DFT-PBEsol gives rhombohedral BeMgS4Zn2 (R3m) an elastic modulus C13 of 45.68 GPa, an elastic modulus C33 of 148.6 GPa, an elastic modulus C44 of 23.87 GPa, a Hill-averaged Poisson ratio of 0.322, a speed of sound (longitudinal, polycrystalline) of 5.976 km/s and a transverse wave speed c_T in a polycrystalline solid of 3.061 km/s.
MS1 gives tetragonal FrO4Rb2Ta (I-42m) (remark: doubtful) a hole conductivity effective mass (directional harmonic mean) of 3.407 m0.
OFR2 gives tetragonal Al4CuW (I4/mmm) a mean atomic volume of 17 Å³ per atom.
DFT-r2SCAN predicts that orthorhombic Ge2Si2TiZr (F222) has a mass per unit volume of 5.823 g/cm^3, an average nearest-neighbor distance of 2.638 Å, an a-axis length of 5.057 Å, a b lattice parameter of 8.659 Å, a c-axis length of 8.870 Å and an average Zr-site bond length (10 nearest neighbors) of 2.812 Å.
DFT (LDA) gives monoclinic AlLa2NiO6 (C2/m) (remark: doubtful: it includes the strain energy of another functional's geometry) a mixing energy relative to LaNiO3 and LaAlO3 in the Imma structure of 69.87 meV atom⁻¹.
GFN1-xTB (tight binding) gives trigonal B3N2P (P3m1) a mean atomic volume of 8 Å³ per atom.
DFT (LDA) gives tetragonal Ag2Te4TiZn (I-4) (remark: without LO-TO splitting) a top zone-centre optical mode of 280 1/cm.
DFT-PBEsol predicts that monoclinic AuBiO2 (C2/m) has a m_e* of 0.27 m0.
DFT (LDA) predicts that NiAs-type niobium(II) sulfide (ε_biax = -3% in the (10-10) plane) has an electronic DOS in a window of about ±0.2 eV centered on the Fermi energy of 0.571 states/eV per atom, a Fermi velocity averaged over the Fermi surface of 5.659 10⁵ m/s, a strain energy of 28.01 meV atom⁻¹ and a direction-averaged in-plane stress σ_ip (positive for tension) of -10.38 GPa.
rVV10 predicts that monoclinic Bi4CaO8Sr (Cm) (ε_biax = +1.2% in the (100) plane) (remark: without LO-TO splitting) has a top zone-centre optical mode of 633 1/cm.
DFT-r2SCAN gives monoclinic CsInS2 (C2/c) an average high-frequency dielectric constant of 3.587 and a directionally averaged long-wavelength refractive index of 1.894.
DFT-r2SCAN predicts that NaGaSe2O8 (C2/m) (on the lattice of AgGaSe2O8) has a minimum optical phonon frequency ω_min at the Γ point (imaginary modes negative) of 77.02 1/cm, an average high-frequency dielectric constant of 2.851 and a directionally averaged long-wavelength refractive index of 1.688.
HSEsol predicts that tetragonal As4CuRe3V4 (I4mm) has a computed band gap E_g of 0.0 eV.
OFR2 gives rhombohedral COZr2 (R-3m) an enthalpy of formation of -1.9 eV atom⁻¹.
WC predicts that orthorhombic Mo9TiV2 (Immm) has an enthalpy of formation of -0.1 eV atom⁻¹.
r2SCAN+rVV10 predicts that monoclinic Br5ClGe2Sr (Cm) has a mean atomic volume of 31 Å³ per atom.